- ZrTiGe2O8 (Immm): r2SCAN (remark: doubtful: the cell and its end members may not have kept one structure) mixing enthalpy with respect to Cmmm TiGeO4 and Cmmm ZrGeO4 7.320 meV per atom